DFT results

(101)-oriented alpha-cristobalite SiO2 with 4.9 Q3 Si-OH surface sites per nm², band of the C-C stretch of CH bonded to two C and Ru (the higher in wavenumber of 2 such; 2 modes per cell) at the reacting site after the step O-H* + RuCp2 → O-Ru(C5H5)* + CpH, cell area 1.6 nm² by PBEsol (remark: not checked against measurements; the product may have lower forms) -> integrated IR absorption intensity per cell, polarised along the surface normal 0.4 km/mol
β-Si3N4(0001) covered with NH2 (6.0 nm⁻²) and NH (6.0 nm⁻²), band of the bend of NH bonded to Hf and Si (one mode per cell) at the reacting site after the step N-H* + Hf(NEtMe)4 → N-Hf(NEtMe)3* + HNEtMe, cell area 1.5 nm² by PBEsol (remark: not checked against measurements; the product may have lower forms; rough, from few k-points) -> in-plane infrared intensity Ix + Iy per cell 140 km/mol
clean 2×1-reconstructed Si(001) surface, band of the scissor of SiH2 bonded to C and Ge (one mode per cell) at the reacting site after the step SiH3CH3(g) → SiH2CH3* + H* (at the two atoms of one dimer (bare Si and bare Ge)), cell area 2.4 nm² by r²SCAN+rVV10 (remark: not checked against measurements; this method's intensities are noisy on Si and Ge, and weak ones by twofold or more; the product may have lower forms) -> integrated IR absorption intensity per cell, polarised along the surface normal 2.2 km/mol
hydroxylated α-Al2O3(0001) slab bearing 15.3 bridging OH per square nanometer of surface, band of the Al-O stretch of OH bonded to two Al (the lower in wavenumber of 2 such; 2 modes per cell) at the reacting site after the step O-H* + MoOCl4 → O-MoOCl3* + HCl, cell area 1.4 nm² by r²SCAN+rVV10 (remark: not checked against measurements; the product may have lower forms; less sure, as it couples to atoms that were held) -> integrated IR absorption intensity per cell, polarised along the surface normal 4.7 km/mol
Ge(100)-(2×1), with one H on each dimer atom, band of the symmetric Mo-O stretch of O bonded to Mo (one mode per cell) at the reacting site after the step Ge-H* + MoO2Cl2 → Ge-MoO2Cl* + HCl, 1.3 nm² cell by PBEsol (remark: not checked against measurements; the product may have lower forms) -> integrated IR absorption intensity per cell, polarised along the surface normal 52 km/mol